Computed values

| Compound | Symmetry | Case | Functional | Remark | Result | lab value |
|---|---|---|---|---|---|---|
| Cl1 Cu4 I3 | P-43m | - | DFT-PBEsol | doubtful | orientationally averaged refractive index in the long-wavelength limit 2.554 | - |
| Mg1 O2 Zn1(11-20) slab | P3m1 | 6.6 Å thick film | HSE06@PBE | - | CBM depth below vacuum 3.4 eV | - |
| In3 S1 Se1 Te1(11-20) slab | P3m1 | 8.3 Å thick film | DFT-PBEsol | - | average nearest-neighbor distance 2.736 Å; film thickness (nucleus to nucleus) 6.805 Å; closest atom–atom distance 2.552 Å | - |
| CoNi | R-3m | (10-10) surface, 3.5 Å film | optB88-vdW | - | electronic DOS in a window of about ±0.2 eV centered on the Fermi energy 1.433 states/eV per atom; electron spin polarization in an energy window around E<sub>F</sub> -77.92 %; max. atomic spin moment m<sub>s</sub> 1.895 Bohr magnetons | - |
| Bi1 Mn1 | - | (10-10)-oriented slab, around 11 angstroms thick, outermost bismuth swapped out for arsenic | DFT-PBE | - | net magnetic moment μ 1.8 μB/atom | - |
| Bi2 S3 Sb2 Te3 | Cm | neutral tellurium antisite on the antimony site (TeSb) (site 1 of 2), 30-atom supercell, elemental reference states | MACE-MPA-0+D3(BJ) (machine-learned potential) | - | E<sub>f</sub> 0.8 eV | - |
| hexagonal La<sub>2</sub>O<sub>2</sub>S(11-20) slab | - | 8.1 Å thick film | DFT-PBE | - | CBM depth below vacuum 1.7 eV | - |
| Ge1 Si1 Sn1 | Cm | - | DFT-PBE | - | unit-cell parameter a 13.89 Å; lattice parameter b 4.206 Å; lattice constant c 5.972 Å; density ρ 4.615 g/cm³; average nearest-neighbor distance 2.497 Å; lattice parameter β (conventional cell) 115.1 ° | - |
| Cd4 Se1 Te3 | Pmm2 | antimony atom occupying a selenium lattice site (SbSe), substituted fraction x = 1/4 | DFT-r2SCAN | - | calculated widest DOS gap near the Fermi level E<sub>F</sub> 0.841 eV; calculated HOMO-LUMO gap 0.000 eV | - |
| Li1 Ni1 P1(100) slab | P4/nmm | 5.6 Å thick film | DFT-PBE | - | electronic DOS in a window of about ±0.2 eV centered on the Fermi energy 0.427 states/eV per atom | - |
| Ca1 Sb2 | - | (010)-oriented slab, roughly 9 angstroms thick | DFT-PBEsol | - | WF 3.8 eV | - |
| CdCl2-type MnCl<sub>2</sub> | - | 2D sheet, N = 3 layers | rev-vdW-DF2 | not the ground state | calculated E<sub>gap</sub> 1.5 eV | - |
| InCu3O2 | R-3m | (0001) surface, 9.8 Å film | DFT-PBEsol | - | electronic DOS in a window of about ±0.2 eV centered on the Fermi energy 0.055 states/eV per atom | - |
| Cu2 Mn1 Sn1(001) slab | Cmcm | 8.6 Å thick film | DFT-r2SCAN | - | electronic DOS in a window of about ±0.2 eV centered on the Fermi energy 0.360 states/eV per atom; max. atomic spin moment m<sub>s</sub> 4.083 Bohr magnetons | - |
| La1 O3 Y1(11-20) slab | P3m1 | 3.8 Å thick film | DFT-PBEsol | - | CBM depth below vacuum 1.5 eV | - |
| In2AlP2Sb | I4mm | (100) surface, 3.7 Å film | DFT-r2SCAN | doubtful | electronic DOS in a window of about ±0.2 eV centered on the Fermi energy 0.288 states/eV per atom | - |
| Pb2 S1 Sn1 Te2 | Cm | - | PET-OMat-S (machine-learned potential) | - | formation energy -0.4 eV/atom | - |
| Hf1 O8 Zr3 | Pmm2 | bismuth atom occupying a zirconium lattice site (BiZr) (site 2 of 2), substituted fraction x = 1/6 | DFT-PBEsol | - | substitutional energy 8.1 eV | - |
| Bi1 Sb1 Se1 Te2 | P2/m | 2D sheet, N = 3 layers | PBE+D3(BJ) | doubtful: the gap is so narrow that the bands may be inverted | reciprocal of the direction-averaged inverse hole effective mass 0.414 m_0 | - |
| MgGeN2 | P3m1 | (11-20) surface, 11.2 Å film | PBEsol+D3 | - | surface energy per unit area 1.5 J m⁻² | - |
| Nb4Co4Sn3Pb | P-43m | - | PW91 | doubtful: it includes the strain energy of another functional's geometry | formation energy -0.3 eV/atom | - |
| chalcopyrite CuGaSe2 | I-42d | (110) surface, 12.0 Å film | HSEsol | - | VBM depth below vacuum 5.9 eV | - |
| Ge2 Sr1 | P-3m1 | lanthanum atom occupying a strontium lattice site (LaSr), substituted fraction x = 1/9 | DFT-PBEsol | - | calculated HOMO-LUMO gap 0.000 eV | - |
| Hf3 S5 Te1 | R3 | 2D sheet, N = 2 layers | PBE+D3(BJ) | - | average nearest-neighbor distance 2.578 Å; thickness d from the bottommost to the topmost atom 9.445 Å; average layer spacing d<sub>avg</sub> 6.098 Å | - |
| B20 MnSi | P213 | (001) surface, 4.5 Å film | DFT-PBEsol | - | electronic DOS in a window of about ±0.2 eV centered on the Fermi energy 0.643 states/eV per atom; electron spin polarization in an energy window around E<sub>F</sub> -25.53 %; max. atomic spin moment m<sub>s</sub> 2.739 Bohr magnetons | - |
| GaF3 | R-3c | - | HSE06@PBE | - | calculated widest DOS gap near the Fermi level E<sub>F</sub> 6.670 eV; calculated HOMO-LUMO gap 6.670 eV | band gap = 9.6 eV (rhombohedral) |
| B1 HfN(001) slab | - | 18.2 Å thick film | SevenNet-l3i5 (machine-learned potential) | - | surface energy per unit area 1.4 J m⁻² | - |
| A-type Y<sub>2</sub>O<sub>3</sub> | P-3m1 | neutral vacant yttrium site (VY), (0001)-oriented, in-plane biaxial strain of +1%, supercell size 30 atoms | DFT-PBE | - | M<sub>tot</sub> per cell 2.997 Bohr magnetons; max. atomic spin moment m<sub>s</sub> 0.291 Bohr magnetons | - |
| CsCl-type ScAg(110) slab | - | 12.0 Å thick film | DFT-PBEsol | - | electronic DOS in a window of about ±0.2 eV centered on the Fermi energy 0.982 states/eV per atom | - |
| S4 Sn1 Zr1 | P2/m | - | PET-OMat-S+D3(BJ) (machine-learned potential) | - | lowest zone-center optical phonon frequency (negative if imaginary) 50.23 1/cm | - |
| TiCu2 | Cmcm | (001) surface, 10.9 Å film | DFT-r2SCAN | - | electronic DOS in a window of about ±0.2 eV centered on the Fermi energy 0.628 states/eV per atom | - |
| Ga1 In1 Sb2(11-20) slab | P3m1 | 8.9 Å thick film | PBE+D3(BJ) | doubtful: it includes the strain energy of another functional's geometry | surface energy per unit area 0.5 J m⁻² | - |